First-principles data

crystal & symmetry & case & method & remark & surface energy σ [J/m²] & measured \\
\hline
γ-CuBr & F$\bar{4}$3m & (110)-oriented surface, 7.9 Å thin film & PET-OMAD-S (machine-learned potential) & - & 0.05 & - \\
hexagonal ordered Hf$_{0.5}$Zr$_{0.5}$N & P$\bar{6}$m2 & (11$\bar{2}$0)-oriented surface, 9.4 Å thin film & LDA & - & 3.06 & - \\
α-quartz SiO$_2$ & P3$_1$21 & (0001)-oriented surface, 9.1 Å thin film & rigid-ion Morse (force field) & - & 2.58 & SiO2 (quartz, P3121): mean surface energy 0.78 J/m² (powder) \\
orthorhombic ordered Ge$_{0.5}$Si$_{0.5}$O$_2$ & Cmmm & (010)-oriented surface, 6.1 Å thin film & PBEsol & - & 0.93 & - \\
anti-ThCr2Si2-type La$_2$BiO$_2$ & - & (101)-oriented surface, 7.7 Å thin film & PBEsol & - & 0.83 & - \\
tetragonal TiSnO$_4$ & I$\bar{4}$m2 & (100)-oriented surface, 7.6 Å thin film & r2SCAN & doubtful: it includes the strain energy of another functional's geometry & 0.90 & - \\
rutile VO2 & P42/mnm & (100) surface, 13.6 Å film & PBE & doubtful: it includes the strain energy of another functional's geometry & 0.42 & - \\
TaNbN & P4/nmm & (100) surface, 7.8 Å film & PBEsol & - & 2.68 & - \\
zinc-blende FeN & F-43m & (110) surface, 10.5 Å film & r2SCAN & doubtful: it includes the strain energy of another functional's geometry & 1.86 & - \\
Be3ZnS2Te2 & R3m & (11-20) surface, 3.8 Å film & r2SCAN & - & 0.28 & - \\
dhcp Al & - & (0001)-oriented surface, 16.4 Å thin film & MACE-MPA-0 (machine-learned potential) & - & 0.75 & Al (fcc, Fm-3m): mean surface energy 1.169 J/m² (polycrystal, ultrasonic measurement) \\
hexagonal ordered NiSe$_{0.5}$S$_{0.5}$ & P$\bar{6}$m2 & (11$\bar{2}$0)-oriented surface, 5.4 Å thin film & SevenNet-0 (machine-learned potential) & - & 0.17 & - \\